Calculated properties

| compound | case | functional | calculated minimum direct band gap [eV] |
|---|---|---|---|
| SnSiS2Se2 | sheet, +6% biaxial strain in its plane | HSE06@PBE | 1.298 |